DFT results

Formula  Space group  Functional  Remark  Result
InGa3Te4  P3m1  r²SCAN+rVV10  -  modulus of rigidity 16 GPa; elastic modulus 39 GPa
BeZnSi2As4  #7  r2SCAN  -  ρ 4.42 g/cm³; E_hull (compound itself excluded from the hull) 14 meV atom⁻¹; crystal binding energy relative to isolated atoms 3.53 eV atom⁻¹
BiIrO4  #14  r2SCAN  the crystal is unstable  energy required to liberate one O2 molecule -0.97 eV per molecule
BaMgSiO4  P63  HSE06  -  calculated Eg (direct) 5.90 eV